interface of K$_{0.5}$Na$_{0.5}$SbO$_3$ with La$_{0.5}$Bi$_{0.5}$Al$_{0.75}$In$_{0.25}$O$_3$, strained to SrTiO$_3$ (001) | a dielectric-dependent hybrid with spin–orbit coupling (remark: this method failed a lab check: barrier for electrons) | barrier height for electrons going from K$_{0.5}$Na$_{0.5}$SbO$_3$ to La$_{0.5}$Bi$_{0.5}$Al$_{0.75}$In$_{0.25}$O$_3$: 2.865 eV
interface of In$_{0.625}$Al$_{0.375}$P with In$_{0.6875}$Ga$_{0.3125}$P, strained to In$_{0.6875}$Ga$_{0.3125}$P (110) | HSE06 with spin–orbit coupling | barrier height for electrons going from In$_{0.625}$Al$_{0.375}$P to In$_{0.6875}$Ga$_{0.3125}$P: -0.384 eV | barrier height for holes going from In$_{0.625}$Al$_{0.375}$P to In$_{0.6875}$Ga$_{0.3125}$P: -0.199 eV | computed band gap E$_g$ of In$_{0.625}$Al$_{0.375}$P: 2.219 eV | computed band gap E$_g$ of In$_{0.6875}$Ga$_{0.3125}$P: 1.636 eV
interface of Cd$_{0.25}$Mg$_{0.75}$S$_{0.9375}$Se$_{0.0625}$ with Zn$_{0.5625}$Cd$_{0.4375}$S$_{0.875}$Se$_{0.125}$, strained to GaAs (110) | HSE06 with spin–orbit coupling | barrier height for electrons going from Cd$_{0.25}$Mg$_{0.75}$S$_{0.9375}$Se$_{0.0625}$ to Zn$_{0.5625}$Cd$_{0.4375}$S$_{0.875}$Se$_{0.125}$: -0.539 eV | barrier height for holes going from Cd$_{0.25}$Mg$_{0.75}$S$_{0.9375}$Se$_{0.0625}$ to Zn$_{0.5625}$Cd$_{0.4375}$S$_{0.875}$Se$_{0.125}$: -0.619 eV | computed band gap E$_g$ of Cd$_{0.25}$Mg$_{0.75}$S$_{0.9375}$Se$_{0.0625}$: 3.606 eV | computed band gap E$_g$ of Zn$_{0.5625}$Cd$_{0.4375}$S$_{0.875}$Se$_{0.125}$: 2.448 eV
interface of Si$_{0.0625}$Ge$_{0.9375}$ with Si$_{0.5}$Ge$_{0.5}$, strained to Si$_{0.5}$Ge$_{0.5}$ (001) | HSE06 with spin–orbit coupling | barrier height for electrons going from Si$_{0.0625}$Ge$_{0.9375}$ to Si$_{0.5}$Ge$_{0.5}$: -0.233 eV | barrier height for holes going from Si$_{0.0625}$Ge$_{0.9375}$ to Si$_{0.5}$Ge$_{0.5}$: 0.460 eV | computed band gap E$_g$ of Si$_{0.0625}$Ge$_{0.9375}$: 0.741 eV | computed band gap E$_g$ of Si$_{0.5}$Ge$_{0.5}$: 0.968 eV
SrSnO3/Ba0.5Sr0.5HfO3 on SrSnO3(001) | a dielectric-dependent hybrid with spin–orbit coupling (remark: this method failed a lab check: barrier for electrons) | barrier height for electrons going from SrSnO$_3$ to Ba$_{0.5}$Sr$_{0.5}$HfO$_3$: 1.947 eV
Al0.4375Ga0.5625As/Al0.5625Ga0.4375As0.6875P0.3125 on GaAs(001) | HSE06 with spin–orbit coupling | barrier height for electrons going from Al$_{0.4375}$Ga$_{0.5625}$As to Al$_{0.5625}$Ga$_{0.4375}$As$_{0.6875}$P$_{0.3125}$: -0.202 eV | barrier height for holes going from Al$_{0.4375}$Ga$_{0.5625}$As to Al$_{0.5625}$Ga$_{0.4375}$As$_{0.6875}$P$_{0.3125}$: 0.177 eV | computed band gap E$_g$ of Al$_{0.4375}$Ga$_{0.5625}$As: 1.916 eV | computed band gap E$_g$ of Al$_{0.5625}$Ga$_{0.4375}$As$_{0.6875}$P$_{0.3125}$: 1.890 eV
InAs0.9375P0.0625/InAs0.6875P0.3125 on InAs(001) | HSE06 with spin–orbit coupling | barrier height for electrons going from InAs$_{0.9375}$P$_{0.0625}$ to InAs$_{0.6875}$P$_{0.3125}$: 0.112 eV | barrier height for holes going from InAs$_{0.9375}$P$_{0.0625}$ to InAs$_{0.6875}$P$_{0.3125}$: 0.059 eV | computed band gap E$_g$ of InAs$_{0.9375}$P$_{0.0625}$: 0.340 eV | computed band gap E$_g$ of InAs$_{0.6875}$P$_{0.3125}$: 0.511 eV
InP/ZnSe0.375Te0.625 on InP(110) | HSE06 with spin–orbit coupling (remark: this method failed a lab check: barrier for electrons) | barrier height for electrons going from InP to ZnSe$_{0.375}$Te$_{0.625}$: 0.642 eV